Calculated properties

Calculations on NaGaO2 (R-3m, No. 166) with r2SCAN yield a vibrational free energy (50 K) of 63 meV/atom, a vibrational free energy (100 K) of 62 meV/atom, a vibrational free energy (200 K) of 55 meV/atom, a vibrational free energy (298 K) of 40 meV/atom, a vibrational free energy (600 K) of -42 meV/atom and a vibrational free energy (1000 K) of -208 meV/atom. With r2SCAN, we obtain for BaP10 (Cmc21) a vibrational free energy (50 K) of 50 meV/atom, a vibrational free energy (100 K) of 47 meV/atom, a vibrational free energy (200 K) of 33 meV/atom, a vibrational free energy (298 K) of 10 meV/atom, a vibrational free energy (600 K) of -98 meV/atom and a vibrational free energy (1000 K) of -299 meV/atom. With r2SCAN, we obtain for Cs2NaErF6 double perovskite a vibrational free energy (50 K) of 34 meV/atom, a vibrational free energy (100 K) of 29 meV/atom, a vibrational free energy (200 K) of 9 meV/atom, a vibrational free energy (298 K) of -22 meV/atom, a vibrational free energy (600 K) of -158 meV/atom and a vibrational free energy (1000 K) of -397 meV/atom. Calculations on NiPd3Si4 (P21/m) with r2SCAN yield a vibrational free energy (50 K) of 40 meV/atom, a vibrational free energy (100 K) of 38 meV/atom, a vibrational free energy (200 K) of 24 meV/atom, a vibrational free energy (298 K) of 0.0 meV/atom, a vibrational free energy (600 K) of -115 meV/atom and a vibrational free energy (1000 K) of -326 meV/atom. With r2SCAN, we obtain for BaCa2Zr2O7 (Imm2, No. 44) a vibrational free energy (50 K) of 56 meV/atom, a vibrational free energy (100 K) of 54 meV/atom, a vibrational free energy (200 K) of 43 meV/atom, a vibrational free energy (298 K) of 23 meV/atom, a vibrational free energy (600 K) of -76 meV/atom and a vibrational free energy (1000 K) of -263 meV/atom. With r2SCAN, we obtain for SrCuCrS3 (P21/m, No. 11) a vibrational free energy (50 K) of 37 meV/atom, a vibrational free energy (100 K) of 34 meV/atom, a vibrational free energy (200 K) of 18 meV/atom, a vibrational free energy (298 K) of -8 meV/atom, a vibrational free energy (600 K) of -130 meV/atom and a vibrational free energy (1000 K) of -351 meV/atom. Calculations on NbSbO5 (C2/c, No. 15) with r2SCAN yield a vibrational free energy (50 K) of 74 meV/atom, a vibrational free energy (100 K) of 72 meV/atom, a vibrational free energy (200 K) of 64 meV/atom, a vibrational free energy (298 K) of 49 meV/atom, a vibrational free energy (600 K) of -31 meV/atom and a vibrational free energy (1000 K) of -193 meV/atom. With r2SCAN, we obtain for Sr2LaSbO6 (P21/c, No. 14) a vibrational free energy (50 K) of 54 meV/atom, a vibrational free energy (100 K) of 52 meV/atom, a vibrational free energy (200 K) of 39 meV/atom, a vibrational free energy (298 K) of 18 meV/atom, a vibrational free energy (600 K) of -84 meV/atom and a vibrational free energy (1000 K) of -277 meV/atom. Calculations on CuAu-I ordered InGaAs2 with r2SCAN+rVV10 yield a vibrational free energy (50 K) of 30 meV/atom, a vibrational free energy (100 K) of 25 meV/atom, a vibrational free energy (200 K) of 4 meV/atom, a vibrational free energy (298 K) of -28 meV/atom, a vibrational free energy (600 K) of -167 meV/atom and a vibrational free energy (1000 K) of -412 meV/atom. Calculations on TaPd (P4/nmm) with r2SCAN yield a vibrational free energy (50 K) of 25 meV/atom, a vibrational free energy (100 K) of 21 meV/atom, a vibrational free energy (200 K) of -1 meV/atom, a vibrational free energy (298 K) of -34 meV/atom, a vibrational free energy (600 K) of -179 meV/atom and a vibrational free energy (1000 K) of -431 meV/atom. Calculations on BiTeO4 (C2, No. 5) with r2SCAN yield a vibrational free energy (50 K) of 60 meV/atom, a vibrational free energy (100 K) of 58 meV/atom, a vibrational free energy (200 K) of 46 meV/atom, a vibrational free energy (298 K) of 25 meV/atom, a vibrational free energy (600 K) of -73 meV/atom and a vibrational free energy (1000 K) of -259 meV/atom. Calculations on YNbN2 (P63/mmc, No. 194) with r2SCAN yield a vibrational free energy (50 K) of 69 meV/atom, a vibrational free energy (100 K) of 68 meV/atom, a vibrational free energy (200 K) of 62 meV/atom, a vibrational free energy (298 K) of 48 meV/atom, a vibrational free energy (600 K) of -30 meV/atom and a vibrational free energy (1000 K) of -189 meV/atom. Calculations on C15 ZrZn2 with r2SCAN yield a vibrational free energy (50 K) of 28 meV/atom, a vibrational free energy (100 K) of 24 meV/atom, a vibrational free energy (200 K) of 5 meV/atom, a vibrational free energy (298 K) of -26 meV/atom, a vibrational free energy (600 K) of -163 meV/atom and a vibrational free energy (1000 K) of -404 meV/atom. With r2SCAN, we obtain for ZnRhF6 (R-3) a vibrational free energy (50 K) of 53 meV/atom, a vibrational free energy (100 K) of 50 meV/atom, a vibrational free energy (200 K) of 38 meV/atom, a vibrational free energy (298 K) of 18 meV/atom, a vibrational free energy (600 K) of -84 meV/atom and a vibrational free energy (1000 K) of -277 meV/atom. Calculations on SrLaGaO4 (I4mm, No. 107) with r2SCAN yield a vibrational free energy (50 K) of 53 meV/atom, a vibrational free energy (100 K) of 51 meV/atom, a vibrational free energy (200 K) of 39 meV/atom, a vibrational free energy (298 K) of 19 meV/atom, a vibrational free energy (600 K) of -82 meV/atom and a vibrational free energy (1000 K) of -274 meV/atom. With r2SCAN, we obtain for pyrochlore Pt2In2O7 a vibrational free energy (50 K) of 72 meV/atom, a vibrational free energy (100 K) of 71 meV/atom, a vibrational free energy (200 K) of 62 meV/atom, a vibrational free energy (298 K) of 47 meV/atom, a vibrational free energy (600 K) of -34 meV/atom and a vibrational free energy (1000 K) of -196 meV/atom. With r2SCAN+rVV10, we obtain for Al2SbAs (P-4m2, No. 115) a vibrational free energy (50 K) of 40 meV/atom, a vibrational free energy (100 K) of 37 meV/atom, a vibrational free energy (200 K) of 20 meV/atom, a vibrational free energy (298 K) of -6 meV/atom, a vibrational free energy (600 K) of -127 meV/atom and a vibrational free energy (1000 K) of -345 meV/atom. With r2SCAN, we obtain for HfCoGa (P-62m, No. 189) a vibrational free energy (50 K) of 30 meV/atom, a vibrational free energy (100 K) of 27 meV/atom, a vibrational free energy (200 K) of 8 meV/atom, a vibrational free energy (298 K) of -21 meV/atom, a vibrational free energy (600 K) of -154 meV/atom and a vibrational free energy (1000 K) of -390 meV/atom. With r2SCAN, we obtain for Dy3Ni13B2 (P6/mmm, No. 191) a vibrational free energy (50 K) of 41 meV/atom, a vibrational free energy (100 K) of 38 meV/atom, a vibrational free energy (200 K) of 22 meV/atom, a vibrational free energy (298 K) of -3 meV/atom, a vibrational free energy (600 K) of -122 meV/atom and a vibrational free energy (1000 K) of -338 meV/atom. Calculations on Na8TiAs4 (Fd-3m) with r2SCAN yield a vibrational free energy (50 K) of 27 meV/atom, a vibrational free energy (100 K) of 23 meV/atom, a vibrational free energy (200 K) of 3 meV/atom, a vibrational free energy (298 K) of -29 meV/atom, a vibrational free energy (600 K) of -171 meV/atom and a vibrational free energy (1000 K) of -417 meV/atom. With r2SCAN, we obtain for Y2GeO4(CO3) (P-1, No. 2) a vibrational free energy (50 K) of 86 meV/atom, a vibrational free energy (100 K) of 84 meV/atom, a vibrational free energy (200 K) of 76 meV/atom, a vibrational free energy (298 K) of 62 meV/atom, a vibrational free energy (600 K) of -17 meV/atom and a vibrational free energy (1000 K) of -172 meV/atom. With r2SCAN, we obtain for ZnCrTiS4 (Imma, No. 74) a vibrational free energy (50 K) of 44 meV/atom, a vibrational free energy (100 K) of 41 meV/atom, a vibrational free energy (200 K) of 29 meV/atom, a vibrational free energy (298 K) of 7 meV/atom, a vibrational free energy (600 K) of -102 meV/atom and a vibrational free energy (1000 K) of -305 meV/atom. With r2SCAN, we obtain for KHC3O2 (P21/c, No. 14) a vibrational free energy (50 K) of 141 meV/atom, a vibrational free energy (100 K) of 139 meV/atom, a vibrational free energy (200 K) of 130 meV/atom, a vibrational free energy (298 K) of 116 meV/atom, a vibrational free energy (600 K) of 46 meV/atom and a vibrational free energy (1000 K) of -91 meV/atom. With r2SCAN, we obtain for Ba2SrBiO6 (P21/c, No. 14) a vibrational free energy (50 K) of 42 meV/atom, a vibrational free energy (100 K) of 38 meV/atom, a vibrational free energy (200 K) of 21 meV/atom, a vibrational free energy (298 K) of -6 meV/atom, a vibrational free energy (600 K) of -130 meV/atom and a vibrational free energy (1000 K) of -352 meV/atom. Calculations on NaTlF4 (P3121, No. 152) with r2SCAN yield a vibrational free energy (50 K) of 42 meV/atom, a vibrational free energy (100 K) of 39 meV/atom, a vibrational free energy (200 K) of 24 meV/atom, a vibrational free energy (298 K) of -1 meV/atom, a vibrational free energy (600 K) of -117 meV/atom and a vibrational free energy (1000 K) of -330 meV/atom. Calculations on KAg3Mn(CN)6 (P312, No. 149) with r2SCAN yield a vibrational free energy (50 K) of 81 meV/atom, a vibrational free energy (100 K) of 77 meV/atom, a vibrational free energy (200 K) of 59 meV/atom, a vibrational free energy (298 K) of 33 meV/atom, a vibrational free energy (600 K) of -84 meV/atom and a vibrational free energy (1000 K) of -292 meV/atom. With r2SCAN, we obtain for NpAm6O12 (R-3, No. 148) a vibrational free energy (50 K) of 48 meV/atom, a vibrational free energy (100 K) of 45 meV/atom, a vibrational free energy (200 K) of 32 meV/atom, a vibrational free energy (298 K) of 10 meV/atom, a vibrational free energy (600 K) of -99 meV/atom and a vibrational free energy (1000 K) of -300 meV/atom. Calculations on Be2Si2AsP3 (C2, No. 5) with r2SCAN yield a vibrational free energy (50 K) of 67 meV/atom, a vibrational free energy (100 K) of 66 meV/atom, a vibrational free energy (200 K) of 59 meV/atom, a vibrational free energy (298 K) of 44 meV/atom, a vibrational free energy (600 K) of -37 meV/atom and a vibrational free energy (1000 K) of -199 meV/atom. Calculations on PdSeO3 (P21/m, No. 11) with r2SCAN+rVV10 yield a vibrational free energy (50 K) of 68 meV/atom, a vibrational free energy (100 K) of 66 meV/atom, a vibrational free energy (200 K) of 55 meV/atom, a vibrational free energy (298 K) of 38 meV/atom, a vibrational free energy (600 K) of -53 meV/atom and a vibrational free energy (1000 K) of -227 meV/atom. With r2SCAN, we obtain for Sr2GeO4 (Pna21) a vibrational free energy (50 K) of 58 meV/atom, a vibrational free energy (100 K) of 56 meV/atom, a vibrational free energy (200 K) of 43 meV/atom, a vibrational free energy (298 K) of 22 meV/atom, a vibrational free energy (600 K) of -80 meV/atom and a vibrational free energy (1000 K) of -270 meV/atom. Calculations on double perovskite La2MgZrO6 with r2SCAN yield a vibrational free energy (50 K) of 58 meV/atom, a vibrational free energy (100 K) of 56 meV/atom, a vibrational free energy (200 K) of 46 meV/atom, a vibrational free energy (298 K) of 27 meV/atom, a vibrational free energy (600 K) of -67 meV/atom and a vibrational free energy (1000 K) of -249 meV/atom. Calculations on Cu2MgSiS4 (I-42m) with r2SCAN yield a vibrational free energy (50 K) of 45 meV/atom, a vibrational free energy (100 K) of 43 meV/atom, a vibrational free energy (200 K) of 28 meV/atom, a vibrational free energy (298 K) of 4 meV/atom, a vibrational free energy (600 K) of -109 meV/atom and a vibrational free energy (1000 K) of -316 meV/atom.